hexagonal AlAuCa (P-62m, hexagonal) / PBEsol (remark: without LO-TO splitting) / highest Γ-point phonon frequency: 287 1/cm
BaZn2P2 (P-3m1) / PBEsol (remark: without LO-TO splitting) / highest Γ-point phonon frequency: 296 1/cm
pyrite-type MgO2, ε = +3% along [001], all other strain components zero / MACE-MPA-0 (machine-learned potential) (remark: without LO-TO splitting) / highest Γ-point phonon frequency: 752 1/cm
orthorhombic SrSeS (Cmcm, orthorhombic) / LDA (remark: without LO-TO splitting) / highest Γ-point phonon frequency: 334 1/cm
TiPd6In (P4/mmm) / PET-OMat-S (machine-learned potential) (remark: without LO-TO splitting) / highest Γ-point phonon frequency: 209 1/cm
rhombohedral CdPbSe2 (R3m, rhombohedral), cell parameters taken from PbHgSe2 / rVV10 (remark: without LO-TO splitting) / highest Γ-point phonon frequency: 166 1/cm
rhombohedral ordered In0.25Al0.75Sb (R3m, rhombohedral) / PET-MAD-S 1.6 (machine-learned potential) (remark: without LO-TO splitting) / highest Γ-point phonon frequency: 320 1/cm
AlGaSnI6 (R3) / PET-OMat-S+D3(BJ) (machine-learned potential) (remark: without LO-TO splitting) / highest Γ-point phonon frequency: 365 1/cm
B19 AuTi martensite, (100) plane strained biaxially by -3% / EAM (force field) (remark: without LO-TO splitting) / highest Γ-point phonon frequency: 231 1/cm
ZrHfPt (P4/nmm), on the lattice of ZrTiPt / PBEsol (remark: without LO-TO splitting) / highest Γ-point phonon frequency: 255 1/cm
rhombohedral ZnGaInO4 (R3m, rhombohedral), uniaxially strained by +1% along [0001] / r2SCAN (remark: without LO-TO splitting) / highest Γ-point phonon frequency: 638 1/cm
monoclinic GaNa3P2O8 (C2/m, monoclinic), cell parameters taken from Na3InP2O8 / PBEsol (remark: without LO-TO splitting) / highest Γ-point phonon frequency: 1129 1/cm
rhombohedral ordered Si0.5Ge0.125Sn0.375 (R3m, rhombohedral), (0001) plane strained biaxially by -2% / r2SCAN (remark: without LO-TO splitting) / highest Γ-point phonon frequency: 450 1/cm
CaTiF6 (Fm-3m) / LDA (remark: without LO-TO splitting) / highest Γ-point phonon frequency: 669 1/cm
MgHg5Se4Te2 (P3m1) / r2SCAN (remark: without LO-TO splitting) / highest Γ-point phonon frequency: 245 1/cm
cubic LaSeCl (F-43m, cubic) / vdW-DF-C09 (remark: without LO-TO splitting) / highest Γ-point phonon frequency: 185 1/cm
orthorhombic HfGeO4 (Cmmm, orthorhombic), (001) plane strained biaxially by +1% / PBEsol (remark: without LO-TO splitting) / highest Γ-point phonon frequency: 778 1/cm
Cu3Ag3Al2 (P-62m) / PBEsol (remark: without LO-TO splitting) / highest Γ-point phonon frequency: 312 1/cm
orthorhombic TiGe (Immm, orthorhombic) / PBEsol (remark: without LO-TO splitting) / highest Γ-point phonon frequency: 323 1/cm
tetragonal IrTa2 (I4/mmm, tetragonal) / PET-MAD-S 1.6 (machine-learned potential) (remark: without LO-TO splitting) / highest Γ-point phonon frequency: 205 1/cm
trigonal PtNiSb2 (P-3m1, trigonal) / SevenNet-0 (machine-learned potential) (remark: without LO-TO splitting) / highest Γ-point phonon frequency: 179 1/cm
rock salt ZrC, (110) plane strained biaxially by +3% / LDA (remark: without LO-TO splitting) / highest Γ-point phonon frequency: 450 1/cm [observed: unstrained ZrC (Fm-3m): zone-centre TO phonon 13 THz (zone-centre optical mode, TO and LO not distinguished)]
orthorhombic AlZn2PdLa (Imm2, orthorhombic) / r2SCAN (remark: without LO-TO splitting) / highest Γ-point phonon frequency: 264 1/cm
tetragonal AgBaGe3 (I4mm, tetragonal) / PET-OMAD-S (machine-learned potential) (remark: without LO-TO splitting) / highest Γ-point phonon frequency: 194 1/cm